First-principles data

PBEsol ΔSCF on r2SCAN+rVV10 geometries gives a Hf atom (in C7H11HfN; bonded to N and 5 C, and to 3 O of the surface) of the adsorbed product of the step O-H* + O-Hf(C5H5)(NMe2)2* → (O)2Hf(C5H5)(NMe2)* + HNMe2 (earlier: HfCp(NMe2)3 binds at O-H and loses NMe2 as HNMe2) on a-HfO2 with OH coverage of 6.7 nm⁻² (adsorption density 0.84 nm⁻²) (remark: its lab check passed, but had no case like this; one small patch, and a learned potential made the glass; the product may have lower forms; less sure for a transition metal in a compound) a XPS chemical shift of Hf 4f7/2 from the substrate component of 0.07 eV.